First-principles data

When Ti2Mo2CN (Imm2, No. 44) ((100) in-plane biaxial strain of -3%) is calculated with r²SCAN, the density of states within about 0.2 eV of the Fermi energy is 0.803 states/eV per atom, the energy relative to the unstrained structure is 20.19 meV/atom and the average of the two in-plane principal stresses (tension taken as positive) is -8.172 GPa.

We ran GLLB-SC on CHBr3 (P63, No. 173) (under an applied pressure of 3 GPa) and found that its theoretical direct band gap is 5.576 eV.

When GeIrSi (Pnma, No. 62) is calculated with r²SCAN, the volumetric mass density is 10.45 g/cc, the average distance from each atom to its closest neighbor is 2.436 Å, the lattice parameter along the a axis is 6.052 Å, the b-axis lattice constant is 4.549 Å, the c-axis length is 6.762 Å and the average distance from the Ir site to its 10 nearest neighbors is 2.707 Å.

When CuBSSe (Cc, No. 9) is calculated with GLLB-SC, the conduction-band effective mass is 0.41 m0.